DFT results

tetragonal (P42/nmc) Hf0.5Zr0.5O2 with Ni on 6.25% of the cation sites and compensating vacancies on 3.12% of the O sites, stress-free, one quasi-random Hf15Zr15Ni2O62 cell by HSE06 (remark: not checked against measurements; the tetragonal cell is distorted, and is tetragonal only on average) => average high-frequency dielectric constant ε_∞ 4.51
one Ag atom on free-standing graphene with a divacancy whose 4 rim atoms are replaced by N and O in turn by HSE06+rVV10 on r²SCAN+rVV10 geometries (remark: the same calculation in r2SCAN+rVV10 missed its lab check) => binding energy at the most stable site, relative to the free atom (positive = bound) 1.24 eV, energy at the penetration transition state, referenced to the free atom 0.16 eV, energy at the most stable site relative to an adatom on the pristine sheet -1.06 eV, relative energy of the pass-through transition state (zero: adatom on pristine sheet) 0.34 eV
a-GaZnO (Ga:Zn = 5:1), O vacancy holding one H (charge 0; as H on metal; the missing O was bonded to 3 Ga; nearest metals Ga at 1.7 Å, Ga at 1.8 Å, Ga at 2.4 Å, Ga at 3.4 Å and Ga at 3.7 Å) by HSE06 on r²SCAN geometries (remark: not checked against measurements; a learned potential made the glass; this form is never the stable one in HSE06) => rms width of the whole ESR spectrum from In, Ga and H hyperfine coupling 52.8 mT, root-mean-square width of the entire electron spin resonance spectrum arising from indium, gallium and hydrogen hyperfine interactions (neglecting the nucleus that broadens it most) 24.1 mT, participation ratio (PR) of the spin density as a fraction of a roughly 170-atom cell 0.040
SiN:H (amorphous, H content 20 at.%, model Si44N62H26), reaction Si-H + H2S → Si-SH + H2 of one molecule with one Si-H bond, at one 1.47 Å bond picked as typical, with the attacked Si bonded to 1 H and 3 N, and the leaving H to 1 Si, in the product by r²SCAN+rVV10 (remark: the glass is a bond-switching model) => QTAIM charge of the attacked Si center 2.99 e, Bader effective charge of the S atom originating from the molecule -0.68 e